Simulation summary

RPBE ΔSCF on r²SCAN+rVV10 geometries gives a Si atom (in H7NSi3; bonded to 2 H and N, and to 2 Ni and Al of the surface) of reacted trisilylamine (split into H7NSi3 (on Al and Ni) and 2 × H (on Ni)) on bare NiAl(110) (coverage 1.08 per nm²) (remark: its lab check passed, but had no case like this; other products may be lower) a core-level Si 2p3/2 binding energy (from the Fermi level, calibrated to one measured line) of 100.31 eV.
r²SCAN ΔSCF on r²SCAN+rVV10 geometries predicts that a surface Si atom (bonded to 3 Si, and to Al of the adsorbate; 0.2 Å below the adsorbate-free surface's top heavy atom) beside intact adsorbed AlMe2(OiPr) on clean (100) surface of silicon with p(2×2) ordering of buckled dimers (0.85 nm⁻² coverage) (remark: its lab check passed, but had no case like this; at best metastable, as a reacted form is lower) has a core-level Si 2p3/2 binding energy (from the vacuum level of the adsorbate-free surface, calibrated to one measured line) of 103.83 eV, a core-level Si 2p3/2 binding-energy shift (relative to the substrate's own line) of -0.42 eV, an initial-state part of the Si 2p3/2 shift (relative to the substrate's own line) of -0.46 eV and a final-state (screening) part of the Si 2p3/2 shift (relative to the substrate's own line) of 0.04 eV.
r²SCAN ΔSCF on r²SCAN+rVV10 geometries gives a surface Si atom (bonded to 3 O, and to O of the adsorbate; 1.6 Å below the adsorbate-free surface's top heavy atom) beside reacted Hf(OEt)4 (split into C6H15HfO3 (on O) and C2H5O (on Si)) on amorphous SiO$_2$ with a surface OH density of 4.1 nm⁻² (0.34 nm⁻² coverage) (remark: its lab check passed, but had no case like this; one small patch, and a learned potential made the glass; the surface is metastable, as it has a lower form; other products may be lower) a core-level Si 2p3/2 binding energy (from the vacuum level of the adsorbate-free surface, calibrated to one measured line) of 108.83 eV, a core-level Si 2p3/2 binding-energy shift (relative to the substrate's own line) of -0.03 eV, an initial-state part of the Si 2p3/2 shift (relative to the substrate's own line) of -0.04 eV and a final-state (screening) part of the Si 2p3/2 shift (relative to the substrate's own line) of 0.01 eV.
r²SCAN ΔSCF on r²SCAN+rVV10 geometries gives a surface Si atom (bonded to 4 N; 3.6 Å below the adsorbate-free surface's top heavy atom) beside intact adsorbed Sn(NMe2)4 on amorphous Si$_3$N$_4$ surface with 4.3 NH$_2$ and 4.3 NH groups per nm² (0.86 nm⁻² coverage) (remark: its lab check passed, but had no case like this; one small patch, and a learned potential made the glass; the surface is metastable, as it has a lower form; partly dissociated, with a bond stretched by over 18%; a bond of the surface opens) a core-level Si 2p3/2 binding energy (from the vacuum level of the adsorbate-free surface, calibrated to one measured line) of 105.26 eV, a core-level Si 2p3/2 binding-energy shift (relative to the substrate's own line) of 0.03 eV, an initial-state part of the Si 2p3/2 shift (relative to the substrate's own line) of 0.09 eV and a final-state (screening) part of the Si 2p3/2 shift (relative to the substrate's own line) of -0.06 eV.